First-principles data

Formula; Case; Theory; Remark; Result
monoclinic HfO2; As replacing O, O site type: 4 × Hf at mean 2.20 Å, spin polarization 0 μB at q = +5 and 1 μB at q = +4, metastable minimum used for q = +5; HISS; "it has rearranged away from the named sites; one charge is never the lowest (negative U); an unsure charge correction; such barriers missed their lab check, and real ones can be far lower"; Marcus electron-capture barrier, q = +5 0.42 eV
gas-phase abstraction Ru(PhEt)(chd) + OH → Ru(cyclo[C(CHCH3)CHCHCHCHCH])(chd) + H2O; PhEt: ethylbenzene, chd: 1,3-cyclohexadiene; PBE0-D3(BJ)//ωB97X-D3(BJ); the same calculation in ωB97M-V missed its lab check on transition metals' reaction enthalpies; Δ_rH(298 K) -119.3 kJ/mol